Computed values

When rhombohedral Bi (R-3m) is calculated with DFT-PBE, the highest zone-centre vibration of the computed cell is 100.9 cm⁻¹.